First-principles data

Crystal; Functional; Remark; ΔE_ads from the free atom (negative = exothermic) [eV]
single Mo adatom on a single pseudomorphic layer of Ir on Cu(111); RPBE; "the same calculation in r2SCAN+rVV10 missed its lab check on metal adatoms; the added element's arrangement is assumed"; -4.707